Computed values

formula  space group  theory  result  measured
La1 Na1 O6 Pb2  #121  mBJ  hole eff. mass (directional harmonic avg.) 0.797 m₀  -
NaCl-type KH  -  PBEsol  mass density 1.539 g cm⁻³; average distance from each atom to its closest neighbor 2.787 Å; lattice parameter a 5.573 Å; mean bond length between the K site and its 6 nearest neighbours 2.787 Å  density = 1.43 g/cm³ (B1), a = 5.7 Å (B1)